| formula | symmetry | theory | net spin moment [μB per atom] |
|---|---|---|---|
| NaBe4P3 | Cmcm | r2SCAN+rVV10 | 0.00 |
| tetragonal Cs₂BaO₂ | I4̄2d, #122 | HSE06 | 0.00 |
| orthorhombic CdBO₂F | Cmc2₁, #36 | r2SCAN | 0.00 |
| trigonal CuScTe₂ | P3m1, #156 | HSE06 | 0.00 |